First-principles data

monolayer WSe2 on Fe(100) | r²SCAN+rVV10 | unrelaxed separation energy per unit area 0.967 J/m2 | interfacial spacing 2.50 Å | contact work function 3.835 eV | vacuum level (VL) shift due to the added sheet 0.182 eV
1L ZrS3 on a Cu (100) electrode | r²SCAN+rVV10 (remark: the sheet didn't stay whole) | unrelaxed separation energy per unit area 2.197 J/m2 | interfacial spacing 2.136 Å | contact work function 4.651 eV | vacuum level (VL) shift due to the added sheet 0.340 eV
1L h-BN on a Hf (0001) electrode | r²SCAN+rVV10 | unrelaxed separation energy per unit area 1.585 J/m2 | interfacial spacing 2.466 Å | contact work function 4.571 eV | vacuum level (VL) shift due to the added sheet -1.172 eV
1L BiOCl on a Ru (0001) electrode | r²SCAN+rVV10 | unrelaxed separation energy per unit area 0.580 J/m2 | interfacial spacing 2.508 Å | contact work function 5.161 eV | vacuum level (VL) shift due to the added sheet -0.755 eV
1L SnO on a Ti (10-11) electrode | r²SCAN+rVV10 | unrelaxed separation energy per unit area 1.780 J/m2 | interfacial spacing 2.386 Å | contact work function 4.143 eV | vacuum level (VL) shift due to the added sheet -0.234 eV
1L Sb2Te3 on a Mo (111) electrode | r²SCAN+rVV10 | unrelaxed separation energy per unit area 2.414 J/m2 | interfacial spacing 1.774 Å | contact work function 3.990 eV | vacuum level (VL) shift due to the added sheet 0.164 eV
1L antimonene on a NiSi2 (110) electrode | r²SCAN+rVV10 | unrelaxed separation energy per unit area 0.572 J/m2 | interfacial spacing 2.699 Å | contact work function 4.857 eV | vacuum level (VL) shift due to the added sheet -0.634 eV
1L MoTe2 on a TaN (110) electrode | r²SCAN+rVV10 | unrelaxed separation energy per unit area 1.446 J/m2 | interfacial spacing 2.79 Å | contact work function 4.404 eV | vacuum level (VL) shift due to the added sheet -0.316 eV
1L PtS2 on a Pt (100) electrode | r²SCAN+rVV10 | unrelaxed separation energy per unit area 1.903 J/m2 | interfacial spacing 2.08 Å | contact work function 5.818 eV | vacuum level (VL) shift due to the added sheet -0.436 eV
monolayer PtTe2 on Ru(10-11) | r²SCAN+rVV10 | unrelaxed separation energy per unit area 2.008 J/m2 | interfacial spacing 2.233 Å | contact work function 5.124 eV | vacuum level (VL) shift due to the added sheet -0.407 eV
1L h-BN on an In (001) electrode | r²SCAN+rVV10 | unrelaxed separation energy per unit area 0.277 J/m2 | interfacial spacing 3.62 Å | contact work function 3.955 eV | vacuum level (VL) shift due to the added sheet -0.390 eV
1L WSi2N4 on a Pb (111) electrode | r²SCAN+rVV10 | unrelaxed separation energy per unit area 0.315 J/m2 | interfacial spacing 3.581 Å | contact work function 3.800 eV | vacuum level (VL) shift due to the added sheet -0.300 eV
monolayer GaSe on Ru(11-20) | r²SCAN+rVV10 (remark: the sheet didn't stay whole) | unrelaxed separation energy per unit area 1.599 J/m2 | interfacial spacing 2.164 Å | contact work function 4.462 eV | vacuum level (VL) shift due to the added sheet -0.145 eV
1L PdSe2 on a Ta (100) electrode | r²SCAN+rVV10 (remark: the sheet didn't stay whole) | unrelaxed separation energy per unit area 6.418 J/m2 | interfacial spacing 1.585 Å | contact work function 3.881 eV | vacuum level (VL) shift due to the added sheet 1.368 eV
monolayer ZrSe2 on Ag(111) | r²SCAN+rVV10 | unrelaxed separation energy per unit area 0.817 J/m2 | interfacial spacing 2.613 Å | contact work function 4.516 eV | vacuum level (VL) shift due to the added sheet 0.490 eV
1L PtS2 on a TiTe2 electrode | r²SCAN+rVV10 | unrelaxed separation energy per unit area 0.261 J/m2 | interfacial spacing 3.463 Å | contact work function 4.995 eV | vacuum level (VL) shift due to the added sheet 0.096 eV
1L HfS2 on a TiSe2 electrode | r²SCAN+rVV10 | unrelaxed separation energy per unit area 0.266 J/m2 | interfacial spacing 3.251 Å | contact work function 5.512 eV | vacuum level (VL) shift due to the added sheet -0.030 eV
1L α-In2Se3 (tetrahedral In down) on a 1T-TaS2 electrode | r²SCAN+rVV10 | unrelaxed separation energy per unit area 0.254 J/m2 | interfacial spacing 3.30 Å | contact work function 5.192 eV | vacuum level (VL) shift due to the added sheet 1.293 eV
1L WSe2 on a NiSi2 (111) electrode | r²SCAN+rVV10 | unrelaxed separation energy per unit area 0.358 J/m2 | interfacial spacing 3.219 Å | contact work function 4.644 eV | vacuum level (VL) shift due to the added sheet -0.214 eV
1L PtSe2 on a Cr (110) electrode | r²SCAN+rVV10 (remark: the sheet didn't stay whole) | unrelaxed separation energy per unit area 2.241 J/m2 | interfacial spacing 2.168 Å | contact work function 5.035 eV | vacuum level (VL) shift due to the added sheet 0.048 eV
1L SnO on an In (001) electrode | r²SCAN+rVV10 | unrelaxed separation energy per unit area 0.352 J/m2 | interfacial spacing 3.183 Å | contact work function 4.048 eV | vacuum level (VL) shift due to the added sheet -0.222 eV
1L PbI2 on an Au (110) electrode | r²SCAN+rVV10 | unrelaxed separation energy per unit area 0.460 J/m2 | interfacial spacing 2.682 Å | contact work function 5.048 eV | vacuum level (VL) shift due to the added sheet -0.716 eV
1L GeSe on a Cu (111) electrode | r²SCAN+rVV10 | unrelaxed separation energy per unit area 1.188 J/m2 | interfacial spacing 2.435 Å | contact work function 5.001 eV | vacuum level (VL) shift due to the added sheet -0.494 eV
1L MoSSe (S side down) on a Cu (110) electrode | r²SCAN+rVV10 | unrelaxed separation energy per unit area 1.162 J/m2 | interfacial spacing 2.135 Å | contact work function 4.473 eV | vacuum level (VL) shift due to the added sheet -0.374 eV